{"formula": "Y5NiS4", "sg": "C2/m, No. 12", "xc": "DFT-r2SCAN", "density [g/cm³]": 4.88, "energy above competing phases [meV/atom]": 22, "cohesive energy [eV/atom]": 5.59, "states at Fermi level [per eV per atom]": 0.50}
{"formula": "Y4AsTe3", "sg": "Cmmm, No. 65", "case": "(201) surface", "xc": "r²SCAN+rVV10", "work function [eV]": 3.04}
{"formula": "Fe2Co3Al", "sg": "Cmmm, No. 65", "xc": "DFT-r2SCAN", "bulk modulus [GPa]": 205}
{"formula": "orthorhombic Ti3Sn", "case": "wavelength: 633, thickness: 10", "xc": "DFT-PBEsol", "yellowness b*": 2, "chroma C*": 2, "share of sunlight that a flat surface absorbs [%]": 42, "transmittance of daylight through a film 10 nm thick [%]": 23, "width of the hyperbolic range of photon energy [eV]": 0.00, "contrast of the reflectance between polarisations at 633 nm [points]": 6}
{"formula": "Mg2PtO4", "sg": "Imma, No. 74", "xc": "Kwant, on bands from HSE06 with spin-orbit coupling", "remark": "or less", "tunnelling current at a reverse bias of 0.3 V [log₁₀ of A/cm²]": -6}
{"formula": "MgCd4Te5", "sg": "I-4, No. 82", "xc": "r²SCAN+rVV10", "density [g/cm³]": 5.37, "energy above competing phases [meV/atom]": 1, "cohesive energy [eV/atom]": 2.57}
{"formula": "Sc4SiS2", "sg": "Cmcm, No. 63", "case": "(131) surface", "xc": "DFT-r2SCAN", "surface energy [J/m²]": 1.09}
{"formula": "Cs2TlMgBr6", "sg": "Fm-3m", "xc": "r²SCAN+rVV10", "shear modulus [GPa]": 14, "Young's modulus [GPa]": 35}